formula, space group, system, theory, remark, result
amorphous InGaZnO4 cooled from the melt at 270 K/ps, -, "O atom (bonded to 2 Ga and 1 Zn at 1.84 to 1.99 Å), no defects, quench #5", HSE06 on r²SCAN geometries, such values missed their lab check; a learned potential made the glass, ¹⁷O quadrupole coupling constant (C_Q) 4.37 MHz
pristine RuAl(110), -, "Cl atom (in Cl3MoO; bonded to Mo, and to Al and Ru of the surface) of reacted MoOCl4 (split into Cl3MoO (on Al and Ru) and Cl (on Al and Ru)), coverage 1.00 × 10¹⁴ cm⁻²", r²SCAN+rVV10, other products may be lower, bond distance R(Cl–Mo) 2.79 Å; Cl–Al bond length to the surface 2.38 Å; Cl–Ru bond length to the surface 2.57 Å; vertical position with respect to the top non-H surface atom prior to adsorption 2.1 Å
wurtzite ZnO, P63mc, "boron-for-zinc substitution, q = +1, w/o free-carrier scattering, directional avg.", PBEsol (partly with r²SCAN force constants) + T-matrix and Boltzmann transport, the same calculation in r2SCAN missed its lab check on dopants that give free carriers; the defect's scattering is probably a little low, concentration of defects at which the phonon thermal conductivity at 300 K falls by 10% 2.9e+19 cm⁻³; concentration of defects at which the phonon thermal conductivity at 300 K falls by 50% 3.7e+20 cm⁻³
diamond cubic Si, Fd-3m, "substitutional rhenium, lowest-energy configuration for each charge state", HSE06, -, "ΔEf (q = -1, EF = E_VBM) at a hydrostatic volume change ΔV/V0 = -1.5% 6 meV; ΔEf (q = -1, EF = E_VBM) at a hydrostatic volume change ΔV/V0 = +1.5% -6 meV; formation energy relative to the unstrained crystal at -2% biaxial strain in the (001) plane, most stable orientation, defect charge -1, Fermi energy at the valence band edge -99 meV; formation energy relative to the unstrained crystal at +2% biaxial strain in the (001) plane, most stable orientation, defect charge -1, Fermi energy at the valence band edge -188 meV; formation enthalpy change of the defect in charge state -1 with uniaxial loading along [110] to -1% strain, preferred orientation, Fermi energy at the valence-band edge -73 meV; formation enthalpy change of the defect in charge state -1 with uniaxial loading along [110] to +1% strain, preferred orientation, Fermi energy at the valence-band edge -44 meV"
the aqueous cleavage of the Si-H bond of Si(SiH3)(PH2)(OH)-H (a cluster model of silicon with phosphorus) by OH⁻, -, "3 further explicit waters, etchant at 1 mol/L, an alternative to the lowest path found, associative path", ωB97M-V/C-PCM//B3LYP-D4, this method missed its lab check, maximum Gibbs energy rise from the reactants or any minimum to a later transition state at 25 °C 55.5 kJ/mol
gas-phase protolysis Cu(iPr-amd) + HCl → CuCl + HiPr-amd, -, "HiPr-amd: N,N'-diisopropylacetamidine, iPr-amd: N,N'-diisopropylacetamidinate", PBE0-D3(BJ)//ωB97X-D3(BJ), the same calculation in ωB97M-V missed its lab check on transition metals' reaction enthalpies, reaction enthalpy ΔHr (298 K) -70.5 kJ/mol
α-cristobalite SiO2(101) with 4.9 Q³ silanols/nm², -, "S atom (in a molecule with no bond to the surface; bonded to 3 O and C) of intact adsorbed MeSO3H, coverage 0.61 × 10¹⁴ cm⁻²", r²SCAN ΔSCF on r²SCAN+rVV10 geometries, not checked against measurements, S 2p3/2 core-level shift relative to S bonded to 3 O and C in gas-phase MeSO3H -0.52 eV; initial-state part of the S 2p3/2 shift (relative to S bonded to 3 O and C in gaseous MeSO3H) 0.27 eV; final-state (screening) part of the S 2p3/2 shift (relative to S bonded to 3 O and C in gaseous MeSO3H) -0.79 eV
an adlayer of atomic Mo on Mo(111), -, 1.2 nm² cell, rev-vdW-DF2, "a forced packing, past saturation", work function Φ at 18.3 nm⁻² 4.33 eV; mean atoms-in-molecules (Bader) net charge per adsorbate at 18.3 per square nanometre -0.02 e
aqueous Si-O scission with HF as the etching species (SiF3-OSi(OH)3 cluster for SiO2), -, "microsolvated by 3 extra waters, 1 mol/L etchant, associative route", ωB97M-V/C-PCM//B3LYP-D4, this method missed its lab check, Gibbs free energy change at 25 °C on going from the separated reactants to transition state 4 (breaking of the Si-O bond) 25.8 kJ/mol; Gibbs free energy of the product complex relative to the separated reactants at 25 °C 20.7 kJ/mol
alpha-Al2O3, R-3c, "indium-for-aluminum substitution, atoms exchanged with reservoirs of the pure elements", rev-vdW-DF2 with HSE06 band edges, not checked against measurements, energy of defect formation with the Fermi level at the gap centre 5.36 eV; lowest-formation-energy charge state at midgap 0.00 e
zinc-blende GaAs, -, "carbon-for-arsenic substitution, q = -1", r2SCAN, "such values missed their lab check, which had only other elements; one k-point can split like atoms by about 0.3 eV", "initial-state chemical shift of the Ga 2p binding energy with respect to the defect-free host, averaged over 4 atoms located 2.0 Å from the center of the defect -0.31 eV"
cleavage of the RuO2–H bond in gas-phase RuO2H, -, -, ωB97M-V//ωB97X-D3(BJ), not checked against measurements, energy required to break the bond at T = 0 K 2.44 eV
an adatom of Co on free-standing monolayer 2H-MoTe2, -, -, rev-vdW-DF2, the same atoms are lower as another defect; such values missed their lab check, E(+/0) - E_VBM 0.10 eV; E_CBM - E(+/0) 1.01 eV; ε(+1/0) − E_vac -4.98 eV; E(0/-) - E_VBM 0.88 eV; E_CBM - E(0/-) 0.22 eV; ε(0/-1) − E_vac -4.20 eV
surface step SiIOC(CH3)(CHC(CH3)(O))* → acac* + SiI* on the Co/Si-terminated CoSi(100) surface, -, acac: acetylacetonate, harmonic transition-state theory on optB88-vdW//rev-vdW-DF2, "the same calculation in rev-vdW-DF2 missed its lab check on barriers; close to its periodic image, so may depend on the cell's size; the saddle has no imaginary mode on a rigid slab; the barrier may be too low, as DFT didn't follow the whole path", log₁₀ of the forward rate constant kf (s⁻¹) at 200 °C 3.2; log₁₀ of the forward rate constant kf (s⁻¹) at 300 °C 4.9; log₁₀ of the forward rate constant kf (s⁻¹) at 400 °C 6.1
gaseous Htriaz, -, "name: 1,3-diisopropyltriazene", r²SCAN-D4//ωB97X-D3(BJ), not checked against measurements; the ion is at best metastable, adiabatic ionization potential with rearrangement of the cation 7.06 eV
"clean Mo(110) vs. a-Si3N4, σ(NH2) = 4.3 nm⁻², σ(NH) = 4.3 nm⁻²", -, "initial uptake of bis(ethylbenzene)molybdenum after the inhibitor (dimethylamino)trimethylsilane (100 Pa; a full layer wherever it stays), 10 Pa precursor partial pressure", transition-state theory on r²SCAN+rVV10 (no better than guessing on published processes), "this method missed its lab check on sticking probabilities; first steps on ideal surfaces, not a film's selectivity; one patch of a glass that a learned potential made; the slab has a lower form; this approach missed its lab check on selectivity; uptake on Mo(110) is rough; uptake on Si3N4 is rough", log10 of the ratio of the uptake rate on Mo(110) to that on Si3N4 at 150 °C 9.1; log10 of the ratio of the uptake rate on Mo(110) to that on Si3N4 at 250 °C 7.5; log10 of the ratio of the uptake rate on Mo(110) to that on Si3N4 at 350 °C 6.5